Calculated properties

Crystal	Space group	System	Functional	Remark	Result
HfZr3Sn2N2	P3m1	Na substituting for Zr (site 1 of 3), 1 in 12	DFT (r2SCAN)	doubtful	energy of substitution 1.55 eV
RbMg4Sb3	R-3m, No. 166	neutral point defect Va_Sb (4-fold site), 32-atom cell, from the pure elements	r2SCAN+D3(BJ)-ATM	-	E_f 3.25 eV